{"compound": "WMoC2", "space_group": "Imm2", "system": "Se substituting for C (next to 4 Mo and 2 W), 1 in 16", "method": "rev-vdW-DF2", "remark": "doubtful: it includes the strain energy of another functional's geometry", "substitutional energy [eV]": 3.39}
{"compound": "K2MgCoH6", "space_group": "P-3, No. 147", "system": "neutral native K interstitial (K_{i}), 30-atom supercell, referenced to the pure elements", "method": "r2SCAN+rVV10", "remark": "doubtful: the cells may be in different spin or electronic states, so their differences needn't come from the stated change", "defect formation enthalpy ΔHf [eV]": 1.28}
{"compound": "Fe2Al3Si", "space_group": "Fd-3m", "system": "Tl substituting for Al, 1 in 12", "method": "DFT (LDA)", "electronic DOS in a window of about ±0.4 eV centered on the Fermi energy [states/eV per atom]": 0.598}
{"compound": "ScPd6Ga2", "space_group": "C2/m, No. 12", "method": "DFT (r2SCAN)", "electronic DOS in a window of about ±0.2 eV centered on the Fermi energy [states/eV per atom]": 0.387}
{"compound": "Y4AgSeS2", "space_group": "P2/m", "system": "Cl substituting for S (site 2 of 2), 1 in 8", "method": "hybrid DFT (HSE06)", "substitutional energy [eV]": 1.94}
{"compound": "RhSb3S8", "space_group": "R-3m, No. 166", "system": "atomically thin sheet, number of layers: 1", "method": "mBEEF", "remark": "doubtful: it includes the strain energy of another functional's geometry", "heat of formation [eV per atom]": -0.22}
{"compound": "Sr2ZrPbO6", "space_group": "R3, No. 146", "method": "DFT (r2SCAN)", "remark": "doubtful", "hole effective mass (harmonic mean over directions) [m_0]": 1.161, "largest normal-mode wavenumber at the simulation cell's Brillouin-zone center [cm^-1]": 733.5}
{"compound": "BaMgPdAl", "space_group": "R3m, No. 160", "system": "Al-site Ge (GeAl), site fraction 1/8", "method": "DFT (r2SCAN)", "substitutional energy [eV]": -0.51}